- orthorhombic CsKS₃ (space group No. 62): r2SCAN+rVV10 volume 30 Å³ per atom
- Rb3(BF4)(BH4)2 (space group Imm2): r2SCAN+D3 volume 14 Å³ per atom